| Formula | Symmetry | System | Theory | Result |
|---|---|---|---|---|
| Cd1 Mg3 S3 Se3 Zn2 | Cm | - | DFT-PBEsol | volume 23 Å3/atom |
| Ru1 Si11 Ti6 | P1 | middle dopant–dopant configuration | PET-MAD-S 1.6 (machine-learned potential) | pair interaction energy E_int (negative values indicate attraction) -0.409 eV |